Calculated properties

When F bound to the Ni vacancy in dinickel silicide (Ni₂Si) in Pnma, No. 62 (minimum-energy V_Ni site, F neighbors: 1 Si) is calculated with r2SCAN+rVV10 on rescaled r2SCAN geometries (remark: not checked against measurements), the binding energy of interstitial fluorine to the vacancy excluding ZPE (positive for attraction) is 2.01 eV and the trapping energy of interstitial fluorine at the vacancy (positive if trapping is favourable, including r2SCAN zero-point energy) is 2.01 eV. When the reaction S-S + HF → S-F + H-S of one molecule with one S-S bond in GeS₂ (amorphous) (at one 2.06 Å bond picked for a low transition state, with the attacked S bonded to 2 S, and the leaving S to 1 S and 1 Ge at an angle of 96° to the bond) is calculated with PBE0-D3(BJ) on r2SCAN+rVV10 geometries (remark: the same calculation in r2SCAN+rVV10 missed its lab check on reaction energies; a learned potential made the glass), the E(product) − E(empty glass) − E(free molecule) is 1.35 eV. When gaseous RuH(SiH3)(CO)3 is calculated with ωB97X-D3(BJ), the μ is 2.18 D. We ran HSE06 on r2SCAN+rVV10 geometries on a 5-layer stack of MoS2 in AbA BcB CbC BcB AbA stacking (sites labeled bottom to top, uppercase for anions and lowercase for cations) (remark: not checked against measurements) and found that its site-averaged electrostatic potential difference φ_2 − φ_1 (layers indexed bottom to top) is -43.8 mV, its site-averaged electrostatic potential difference φ_3 − φ_2 (layers indexed bottom to top) is -0.9 mV, its site-averaged electrostatic potential difference φ_4 − φ_3 (layers indexed bottom to top) is 0.9 mV and its site-averaged electrostatic potential difference φ_5 − φ_4 (layers indexed bottom to top) is 43.8 mV.